Computed values

Q: What does PBEsol give for Sn_5 on Si(100)-(2×1) fully terminated by H at one H per dimer atom (putative global minimum, unreacted with the surface) (remark: the same calculation in r2SCAN+rVV10 missed its lab check; rests on an intact structure that is metastable against reacting with the surface)?
A: The energy to split into supported clusters of 3 and 2 atoms is 2.36 eV.